Calculated properties

Calculations on orthorhombic Li5NI2 (Immm) with DFT-r2SCAN yield a hole mass (along a) of 3.2 m_e and a hole mass (along c) of 6.0 m_e.
Calculations on NaGdW2O8 (I-4) with DFT-r2SCAN yield a hole mass (in the ab plane) of 2.5 m_e and a hole mass (along c) of 15 m_e.
Calculations on monoclinic Rb2MgPd2O6 (C2/m) with DFT-r2SCAN yield a hole mass (at 2° from a) of 1.5 m_e, a hole mass (along b) of 1.9 m_e and a hole mass (at 2° from the normal to the ab plane) of 9.7 m_e.
With DFT-r2SCAN, we obtain for arsenopyrite-type RuSbTe a hole mass (at 5° from the normal to the bc plane) of 0.81 m_e, a hole mass (along b) of 0.85 m_e and a hole mass (at 5° from c) of 1.8 m_e.
Calculations on monoclinic C10H6Cd2Cl4CuN4O4 (C2/c) with r²SCAN+rVV10 yield a hole mass (along a) of 0.71 m_e and a hole mass (along b) of 1.9 m_e.
Calculations on Cd2OS (Cmc21) with DFT-r2SCAN yield a hole mass (along a) of 0.29 m_e, a hole mass (along b) of 3.2 m_e and a hole mass (along c) of 11 m_e.
Calculations on monoclinic Cs6OS2 (P21/c) with r²SCAN+rVV10 yield a hole mass (at 11° from a) of 2.8 m_e, a hole mass (at 11° from the normal to the ab plane) of 4.1 m_e and a hole mass (along b) of 4.6 m_e.
With DFT-r2SCAN, we obtain for trigonal Mg6Sn2Ge (P-3m1) a hole mass (in the ab plane) of 0.22 m_e and a hole mass (along c) of 0.91 m_e.
Calculations on monoclinic Li3NpSb2Se6 (C2/m) with DFT-r2SCAN yield a hole mass (at 15° from the normal to the ab plane) of 9.7 m_e, a hole mass (along b) of 11 m_e and a hole mass (at 15° from a) of 43 m_e.
With r²SCAN+rVV10, we obtain for orthorhombic MgMn3Se4 (Pmn21) a hole mass (along c) of 0.41 m_e, a hole mass (along a) of 2.2 m_e and a hole mass (along b) of 3.4 m_e.
With DFT-r2SCAN, we obtain for GePN3 (P21) a hole mass (along b) of 1.4 m_e, a hole mass (at 3° from the normal to the ab plane) of 2.8 m_e and a hole mass (at 3° from a) of 5.6 m_e.
With r²SCAN+rVV10, we obtain for triclinic Se2F (P1) a hole mass (at 7° from [011]) of 0.13 m_e, a hole mass (at 18° from [01−1]) of 2.4 m_e and a hole mass (at 17° from the normal to the bc plane) of 2.5 m_e.
Calculations on Sr10(PO4)6S (P-3) with DFT-r2SCAN yield a hole mass (in the ab plane) of 12 m_e.
With r²SCAN+rVV10, we obtain for tetragonal Cs2OsOCl5 (I4mm) a hole mass (in the ab plane) of 13 m_e and a hole mass (along c) of 5.6 m_e.
With DFT-r2SCAN, we obtain for rhombohedral K2NaGa3F12 (R-3m) a hole mass (in the ab plane) of 20 m_e and a hole mass (along c) of 6.0 m_e.
Calculations on monoclinic PrPmO2(O2) (Cm) with DFT-r2SCAN yield a hole mass (along b) of 0.95 m_e, a hole mass (at 12° from the normal to the bc plane) of 1.8 m_e and a hole mass (at 12° from c) of 4.2 m_e.
With r²SCAN+U, we obtain for Ca2CoScO6 (P21/c) a hole mass (at 5° from the normal to the ab plane) of 5.8 m_e, a hole mass (at 5° from a) of 10 m_e and a hole mass (along b) of 12 m_e.
Calculations on tetragonal CoFeCrO4 (P4122) with r²SCAN+U yield a hole mass (in the ab plane) of 5.0 m_e and a hole mass (along c) of 18 m_e.
With r²SCAN+rVV10, we obtain for CsLiO (Cmce) a hole mass (along b) of 3.0 m_e, a hole mass (along c) of 3.1 m_e and a hole mass (along a) of 17 m_e.
Calculations on monoclinic K3TbDy2O6 (C2/m) with DFT-r2SCAN yield a hole mass (along a) of 1.6 m_e, a hole mass (along b) of 1.6 m_e and a hole mass (normal to the ab plane) of 7.2 m_e.
Calculations on tetragonal ZnIrTaO6 (P42nm) with DFT-r2SCAN yield a hole mass (in the ab plane) of 7.9 m_e and a hole mass (along c) of 1.6 m_e.
With r²SCAN+rVV10, we obtain for triclinic C11H24BrNO2 (P-1) a hole mass (at 9° from [110]) of 34 m_e.
With r²SCAN+rVV10, we obtain for orthorhombic KAg2Cl3 (Cmcm) a hole mass (along c) of 0.53 m_e and a hole mass (along b) of 1.4 m_e.
Calculations on monoclinic HgTi(AsO4)2 (C2/m) with DFT-r2SCAN yield a hole mass (along b) of 1.6 m_e, a hole mass (along [101]) of 1.9 m_e and a hole mass (at 9° from [10−1]) of 5.6 m_e.